Computed values

the study of a defect in HSE06 (with r2SCAN+rVV10's lattice and size correction) run on SnPbGe2Se4 [Pm, monoclinic], interstitial H finished: HSE06 formation energy of H_i⁺ at the VBM (H2 gas reference) = 0.59 eV
the study of a defect in HSE06 (with r2SCAN's lattice and size correction) run on HgLi2SiO4 [Pc, monoclinic], interstitial H finished: HSE06 formation energy of H_i⁺ at the VBM (H2 gas reference) = -1.85 eV